DFT results

## InGaZnO4 (amorphous), reaction Ga-O + H2 → Ga-H + H-O of one molecule with one Ga-O bond, at one 2.11 Å bond picked as typical, with the attacked Ga bonded to 5 O, and the leaving O to 1 Zn, 2 In and 1 Ga at angles of 98°, 110° and 139° to the bond, at the transition state
r2SCAN+rVV10 results
remark: a learned potential made the glass; other bonds change too; reducing the cations instead may be far more favourable
imaginary wavenumber with the rest of the glass held still: 142 cm-1
distance from the attacked Ga to the leaving O: 3.02 Å
distance from the attacked Ga to the molecule's attacking H: 1.94 Å
distance from the molecule's attacking H to the transferred H: 0.76 Å
distance from the leaving O to the transferred H: 1.81 Å

## Au(111) with 0.9×10¹⁴ Br/cm² on its terrace, etch step *AuBr + *Br → AuBr2(g) (the Au is an adatom, and takes Br from the terrace), in-plane supercell area: 1.16 nm2
RPBE//r2SCAN+rVV10 results
remark: not checked against measurements; a higher saddle may lie on the way; the open-shell product is less sure
overall barrier (largest rise from any state to a later one, desorption included): 1.22 eV

## oxygen vacancy near the a-Al2O3/a-InGaZn4O7 interface, 2.1 Å from interface 2 in a-Al2O3, coordinated by 3 Al
r2SCAN results
remark: one site in one model; shallow levels aren't counted; a nearby site is lower; a lower state of another sort isn't counted; a lower structure may be missing
stable charge across the gap of amorphous InGaZn4O7: 2 e

## the reaction AlHI2* → AlI2* + H* on Al-terminated Al3Ta(110)
RPBE//rev-vdW-DF2 results
remark: this method puts whole depositions too far uphill
reaction energy (each species adsorbed separately): 0.64 eV

## InPd in Pm-3m, DFT-r2SCAN optimised crystal structure
r2SCAN results
product ρλ of resistivity and mean free path (constant mean free path): 9.05 ×10⁻¹⁶ Ω m²

## bare (001)-oriented monoclinic HfO2 surface, ordered monolayer of the carboxylic acid C12H24O2 (R-COOH → RCOO* + H*, R = undecyl, H* on a surface anion), 2-molecule cell, 2.53 molecules/nm²
rev-vdW-DF2 results
remark: this kind of calculation missed its lab check; such tilts were far too large; includes a rearrangement of the surface
mean tilt of the tails from the surface normal: 64 degrees

## clean C54-TiSi2(001), reaction MoCl5 → MoCl4* + Cl* at a full inhibitor layer of butylphosphonic acid (bound by BuPO3H2 → PC4H10O3* + H*; 3.8 per nm²), less one molecule per cell,, 1.57 nm² periodic slab model
rev-vdW-DF2//r2SCAN+rVV10 results
remark: not checked against measurements; an unconfirmed saddle; other bonds change too; the slab has a lower form
transition-state energy (relative to the separated reactants): -2.49 eV
shift of the transition-state energy by the inhibitor (inhibited less uninhibited surface, each at its best site): 4.31 eV

## non-crystalline Al2O3 with 7.2 surface OH groups per square nanometer, tetrakis(dimethylamido)hafnium adsorbed on a full inhibitor layer of (dimethylamino)trimethylsilane (bound by SiMe3(NMe2) + H* → SiC3H9* + C2H7N; 2.7 per nm²), less one molecule per cell,, 1.11 nm² periodic slab model
HSE06-D3(BJ)//r2SCAN+rVV10 results
remark: not checked against measurements; one patch of a glass that a learned potential made; the slab has a lower form
molecular adsorption energy (negative if bound): -1.14 eV